compound	space group	system	functional	electron band mass [m_e]
ordered In0.75Ga0.125Al0.125N	P3m1, #156	-4.5% uniaxial deformation along [0001]	PBEsol	0.06
Ga2AlN3	P3m1, #156	-	GLLB-SC	0.22